DFT results

Task: estimate the PBEsol+DMFT result for titanium platinum selenide (TiPtSe4) (P-3m1, trigonal) (on the lattice of TiPtS4).
Answer: largest lasting moment of a d shell in the paramagnet 0.086 μB, largest instantaneous moment of a d shell 1.496 μB and mass enhancement of the quasiparticles 1.081

Task: estimate the r²SCAN+SOC result for silver copper selenide (Ag3CuSe2) (R32, rhombohedral).
Answer: volume 21.2 Å³ per atom

Task: estimate the r²SCANh result for bismuth yttrium iron oxide (BiY2FeO6) (R3, rhombohedral) (remark: not the ground state).
Answer: calculated band gap 2.43 eV

Task: estimate the GGA-PBEsol result for La5P4Sb (Immm).
Answer: formation energy -1.47 eV per atom